Measurements on Li (bcc, Im-3m) find a work function of 2.9 eV (polycrystal, field emission). At the BLYP level, the (110) surface of Li (space group Im-3m) (9.7 Å film) shows an electron work function of 2.81 eV. According to r²SCAN, V<sub>Cd</sub>[0] (next to 3 S and 1 Se) in trigonal Cd<sub>2</sub>SSe (space group P3m1, trigonal) (36-atom supercell, referenced to the pure elements) has a defect formation enthalpy ΔH<sub>f</sub> of 4.22 eV.